DFT results

[PBE0-D3(BJ)] the gas-phase reaction Mg(SH)2 → Mg(SH) + SH: R(Mg-S_LG) in the reactant, LG = leaving group = 2.284 Å, overall Wiberg-Mayer bond order between the leaving ligand and the rest of the complex = 0.49, relaxed force constant of the bond that breaks = 166 N/m, q_Bader(LG), reactant (LG = leaving group) = -0.80 e, unrelaxed electronic dissociation energy = 343 kJ mol⁻¹